Simulation summary

* (101) surface of α-cristobalite SiO2 with 4.9 Q³ silanols/nm², band of the bend of OH bonded to Si (mixed with the Si-O stretch of OH bonded to Si; motion of the slab's own bonds; 5 modes per cell) at the reacting site after the step O-HfCl3* + Me2NNH2 → O-HfCl2(NHNMe2)* + HCl (earlier: HfCl4 binds at O-H and loses Cl as HCl), 1.6 nm² cell: DFT (PBEsol) (remark: not checked against measurements; the product may have lower forms; rough, from few k-points) sum of the two in-plane components of the infrared intensity per cell 540 km/mol
* adsorbate-free Mo(110), band of the C-C stretch of CH3 bonded to C (mixed with the rock of CH3 bonded to C; the 2nd highest in wavenumber of 3 such; one mode per cell) at the reacting site after the step SiH3(NiPr2) → SiH3* + NiPr2*, 1.1 nm² cell: r²SCAN+rVV10 (remark: not checked against measurements; the product may have lower forms) IR band intensity per simulation cell (electric field along the surface normal) 0.0 km/mol
* H-terminated Si(110) (apart from the reaction site), band of the torsion of SiH bonded to Ge (mixed with the bend of H bonded to two Si; one mode per cell) at the reacting site after the step SiH3* → SiH* + H2(g) (at two bonded surface atoms (Ge-SiH3 and Ge-H)), 1.3 nm² cell: r²SCAN+rVV10 (remark: not checked against measurements; the product may have lower forms) IR band intensity per simulation cell (electric field along the surface normal) 1.7 km/mol
* a-InGaZnO4 surface at a coverage of 6.9 OH/nm², band of the Si-H stretch of SiH3 bonded to O (the 3rd highest in wavenumber of 3 such; one mode per cell) at the reacting site after the step O-H* + SiH3(NiPr2) → O-SiH3* + HNiPr2, 1.2 nm² cell: DFT (PBEsol) (remark: not checked against measurements; one small patch, and a learned potential made the glass; the product may have lower forms; rough, from few k-points) sum of the two in-plane components of the infrared intensity per cell 480 km/mol